First-principles data

According to HSE, FePSe (space group Pmn21) has a volume of 14.8 Å³/atom.
At the HSE level, SnHf2Mg (space group P4/mmm) shows a calculated band gap of 0.00 eV.
According to HSE, Zn3Cd2S2Te3 (space group R3m) ((0001) biaxial strain, ε∥ = +2.4%, ε⊥ = 0) has a calculated smallest direct gap of 1.024 eV, an energy relative to the unstrained cell of 10.85 meV/atom and a mean in-plane stress, positive in tension of 2.488 GPa.
According to r²SCAN, CdAgLaSb2 (space group P3m1) (P = 2 GPa) has a lowest optical phonon at the zone centre (negative if imaginary) of 45.02 cm⁻¹.